Computed values

| crystal | symmetry | method | average nearest-neighbor distance at the 4-coordinate Al site [angstrom] |
|---|---|---|---|
| RbAlI$_{4}$O$_{12}$ | C2 | HSE | 1.901 |
| ZnAl$_{2}$SnN$_{4}$ (zinc aluminum tin nitride) | Pm | r²SCAN | 1.930 |
| AlSbSe | Cm | r2SCAN+rVV10 | 2.504 |
| CuHg$_{2}$AlSe$_{4}$ (copper mercury aluminum selenide) | Cm | r²SCAN | 2.460 |
| Cu$_{2}$Al$_{2}$SiGeSe$_{8}$ | C2 | r²SCAN | 2.406 |
| Al3B2As4Sb | Cm | r²SCAN | 2.449 |